{"formula": "trigonal GaZnTi₄N₂", "sg": "P3̄m1", "case": "superlattice with a 2 + 2 repeat", "xc": "DFT-PBEsol", "theoretical band gap [eV]": 0.00}
{"formula": "hexagonal TlSb₂", "sg": "P6/mmm", "xc": "DFT-r2SCAN", "theoretical band gap [eV]": 0.00}
{"formula": "AgAuO2", "sg": "P21/m", "case": "2 + 2 superlattice", "xc": "r²SCAN+D3(BJ)", "volume [Å³/atom]": 14.2}
{"formula": "SrCdBiH", "sg": "P4/nmm", "xc": "PET-OMAD-S (machine-learned potential)", "elastic constant C44 [GPa]": 20.07, "highest zone-centre vibration of the computed cell [cm⁻¹]": 728.3, "Poisson's ratio (Hill average)": 0.284, "longitudinal speed of sound in a polycrystal [km/s]": 2.879, "transverse speed of sound in a polycrystal [km/s]": 1.582, "elastic Debye temperature [K]": 184.7}
{"formula": "monoclinic CaSrRb₂AsP", "sg": "Pm", "case": "superlattice with a 2 + 2 repeat", "xc": "DFT-r2SCAN", "elastic Debye temperature [K]": 181.7}
{"formula": "cubic ZnSc₃N", "sg": "Pm3̄m", "xc": "DFT (LDA)", "density of states within about 0.4 eV of the Fermi level [states/eV per atom]": 0.914}
{"formula": "orthorhombic dinickel nitride", "sg": "Pnnm", "xc": "DFT-HSE06", "theoretical band gap [eV]": 0.00}
{"formula": "tetragonal Ni₆PtMn", "sg": "P4/mmm", "case": "superlattice with a 1 + 1 repeat", "xc": "OFR2", "density of states within about 0.4 eV of the Fermi level [states/eV per atom]": 1.260, "spin polarisation near the Fermi level [%]": -29.86, "largest spin moment on one atom [μB]": 3.344}
{"formula": "tetragonal CuIrTi₂Zr₂", "sg": "P4/mmm", "case": "superlattice with a 1 + 1 repeat", "xc": "MACE-MPA-0 (machine-learned potential)", "formation energy [eV/atom]": -0.36}
{"formula": "In2SeS", "sg": "P2/m", "case": "1 + 1 superlattice", "xc": "PBEsol+D3", "remark": "doubtful: it relaxed to a cell whose proportions differ from the given one's by over 8%", "formation energy [eV/atom]": -0.57}
{"formula": "HfScRu", "sg": "Pmmm", "case": "1 + 1 superlattice", "xc": "rSCAN", "theoretical band gap [eV]": 0.00}
{"formula": "cubic AlIrBe₄", "sg": "F4̄3m", "xc": "DFT-PBEsol", "onset of strong absorption (10 per μm) [eV]": 1.464, "reflectance at 589 nm [%]": 45.92, "refractive index at 589 nm": 4.810, "extinction coefficient at 589 nm": 1.349, "refractive index at 193 nm": 2.635, "extinction coefficient at 193 nm": 2.803}
{"formula": "tetragonal PtIrCo₄Ti₂", "sg": "P4/mmm", "case": "superlattice with a 1 + 1 repeat", "xc": "DFT-r2SCAN", "volume [Å³/atom]": 12.4}
{"formula": "Ti4CO2N", "sg": "P4/mmm", "case": "2 + 2 superlattice", "xc": "DFT-r2SCAN", "density [g/cm³]": 5.307, "mean distance to the nearest neighbour [Å]": 2.127, "lattice constant a [Å]": 3.022, "lattice constant c [Å]": 17.10, "mean distance from C to its 6 nearest neighbours [Å]": 2.136, "mean distance from N to its 6 nearest neighbours [Å]": 2.137}
{"formula": "MnRhCoAl", "sg": "F-43m", "xc": "DFT-r2SCAN", "volume [Å³/atom]": 12.6}
{"formula": "orthorhombic SnCu₄GeS₂Te₄", "sg": "Pmn2₁", "case": "superlattice with a 2 + 2 repeat", "xc": "DFT (LDA)", "theoretical band gap [eV]": 0.00}
{"formula": "orthorhombic PbSeS", "sg": "P2₁2₁2", "case": "superlattice with a 2 + 2 repeat", "xc": "DFT-r2SCAN", "volume [Å³/atom]": 30.1}
{"formula": "L10 FeNi", "sg": "P4/mmm", "xc": "DFT-PBEsol", "bulk modulus [GPa]": 206}
{"formula": "tetragonal CoIrW₂", "sg": "P4/mmm", "xc": "DFT-r2SCAN", "volume [Å³/atom]": 14.0}
{"formula": "trigonal HgAg₃Mg₂", "sg": "P3̄m1", "xc": "r²SCAN+SOC", "density of states within about 0.4 eV of the Fermi level [states/eV per atom]": 0.251}
{"formula": "cubic strontium metagermanate", "sg": "Pm3̄m", "xc": "DFT-r2SCAN", "median energy of the optical transitions [eV]": 10.09}
{"formula": "hexagonal RuTaSi", "sg": "P6̄m2", "xc": "DFT-PBEsol", "density of states within about 0.4 eV of the Fermi level [states/eV per atom]": 0.539}
{"formula": "scheelite-type calcium molybdenum oxide", "xc": "HSE06+BSE", "binding energy of the lowest direct exciton [eV]": 1.371, "energy of the lowest bright exciton [eV]": 3.811, "refractive index at 589 nm with excitons": 2.108, "experiment": "refractive index 1.97"}
{"formula": "RbScSe2", "sg": "R3m", "xc": "DFT-HSE06", "density [g/cm³]": 4.324, "mean distance to the nearest neighbour [Å]": 2.903, "lattice constant a [Å]": 4.007, "lattice constant c [Å]": 23.89, "mean distance from Se to its 3 nearest neighbours [Å]": 2.745}